Calculated properties

a-InGaZnO₄ (cooling rate 270 K/ps), O atom (bonded to 2 In and 1 Ga; 2.98 Å from the defect) at an O vacancy holding two H (charge 0; as two H on metals; the missing O was bonded to 2 In, 1 Ga and 1 Zn; nearest metals Ga at 1.8 Å, In at 2.2 Å, In at 2.3 Å, Zn at 2.3 Å and In at 3.6 Å) by HSE06 on r2SCAN geometries (remark: such values missed their lab check; a learned potential made the glass) => ¹⁷O quadrupole coupling C_Q (eQV_zz/h) 5.35 MHz